compound & case & method & remark & energy of the solute at its most stable segregation site minus that at an interstitial site in bulk CoSi [eV] \\
\hline
carbon interstitial at the coincident-site interface joining B20 CoSi(001) to the N-terminated TiN(111) face & 1.15 nm² of interface per solute atom, surface cell ratio 6:15, relative rotation 0°, residual TiN strain 1.5% / -2.4% & PBEsol & not checked against measurements; an idealized interface, with no sites tried inside the TiN; the interface was relaxed in a higher electronic state & -3.80 \\